Simulation summary

monoclinic HfO2 (P2_1/c), In-H pair (In(Hf)–H(i)), charge +1, spin 1/2, about C1 symmetry, nucleus: Hf with 7 O at 2.07 to 2.20 Å, 2.07 Å from the atom with the most spin / HSE06 hybrid DFT (remark: the isotropic part lacks core polarization) / ¹⁷⁷Hf HFC principal value A_ii (lowest in magnitude): -21.0 MHz / hafnium-177 hyperfine interaction tensor eigenvalue with the middle absolute value: -22.9 MHz / principal component of A(¹⁷⁷Hf) with the largest absolute value: -23.5 MHz
ordered Hf0.5Zr0.5O2 (Pc), W-O pair (W(Hf)–O(i)), polar orthorhombic phase, Hf and Zr in alternate (001) planes, charge -1, spin 1/2, about C1 symmetry, nucleus: Hf with 7 O at 2.02 to 2.35 Å, 3.66 Å from the atom with the most spin / HSE06 hybrid DFT (remark: hardly checked against measurements for such a metal; the isotropic part lacks core polarization) / ¹⁷⁷Hf HFC principal value A_ii (lowest in magnitude): 7.95 MHz / hafnium-177 hyperfine interaction tensor eigenvalue with the middle absolute value: 8.12 MHz / principal component of A(¹⁷⁷Hf) with the largest absolute value: 9.56 MHz